the gas-phase reaction AuMe3(CO) → AuMe3 + CO
functional: r2SCAN-D4//PBE0-D3(BJ)
remark: this method missed its lab check
bond dissociation enthalpy at 298 K: 116.7 kJ/mol

bare Rh(111), surface Rh atom (bonded to H and 9 Rh, and to Si of the adsorbate; 0.1 Å above the adsorbate-free surface's top heavy atom; one of 3 alike) beside the adsorbed product of the step SiH3* → SiH2* + H* (earlier: SiH4 dissociates at its bond to H), coverage 1.01 per nm²
functional: PBEsol ΔSCF on r2SCAN+rVV10 geometries
remark: its lab check passed, but had no case like this; two H had left the Si atom beforehand, which the equation doesn't show; the product may have lower forms
core-level Rh 3d5/2 binding energy (from the Fermi level, calibrated to one measured line): 306.95 eV
core-level Rh 3d5/2 binding-energy shift (relative to the substrate's own line): -0.27 eV

amorphous InGaZnO4, O atom (bonded to 1 In, 2 Ga and 1 Zn at 1.92 to 2.15 Å), defect-free, quenched sample 5
functional: LAK on r2SCAN geometries
remark: such values missed their lab check; a learned potential made the glass
quadrupole coupling C_Q of ¹⁷O: 1.31 MHz

an extra Mo atom in amorphous Mo2C, relaxed from the largest voids, mean over sites
functional: r2SCAN
remark: not checked against measurements; a learned potential made the glass
solution energy (against bulk Mo): 0.99 eV

InGaZnO4 (R3m) with Si on 11.1% of the Ga sites (1.4×10²¹ cm⁻³), crystal with Ga and Zn in separate layers, periodic array of neutral dopants, at the undoped r2SCAN lattice, no spin-orbit coupling
functional: TASK on r2SCAN geometries
remark: not checked against measurements
dopant scattering potential for electrons (rms matrix element times cell volume, between states 0.73 Å⁻¹ apart and 1.51 eV from the band edge): 21 eV Å³

Gd substituting for Hf paired with an O vacancy at the 180° domain wall on (010) in polar orthorhombic (Pca2₁) Hf0.5Zr0.5O2, unchanged tetragonal pattern, no offset of the polar layers, alternating (001) cation layers, defect complex of charge +1 at (0, 0, 0) and (0.25, -0.25, 0.25) in the nonpolar parent's unit cell, 3-coordinated O site, one complex per 53 Å² of domain wall, wall propagating by O shifts within the same cation tetrahedron
functional: HSE06 on r2SCAN+rVV10 geometries
remark: not checked against measurements
barrier for the same area of wall without the defect: 0.145 eV

amorphous In-Ga oxide (In:Ga = 2:1), In atom (bonded to 5 O; to 4 O without the defect; 3.97 Å from the defect) at an O vacancy holding one H (charge +1; as H on metal; the missing O was bonded to 1 In and 2 Ga; nearest metals Ga at 2.1 Å, Ga at 2.5 Å, In at 3.1 Å, Ga at 3.2 Å and Ga at 3.6 Å)
functional: HSE06 on r2SCAN geometries
remark: such values missed their lab check, which had only other elements; a learned potential made the glass
quadrupole coupling C_Q of ¹¹⁵In: -359 MHz

C1 (fluorite) NiSi2(111) with Si termination and F coverage of 8.0 × 10¹⁴ atoms cm⁻² (randomly deposited, annealed), average of 2 samples, as-cut top layer 0.78 Å above the next (Ni) layer, surface cell area 151 Å²
functional: r2SCAN + Boltzmann transport
remark: this method missed its lab check on pure metals
diffuseness 1 - p of electron scattering (share of drift momentum lost, 0 if specular): 0.684
added resistivity times thickness per surface of a thick film: 20.73 μΩ cm nm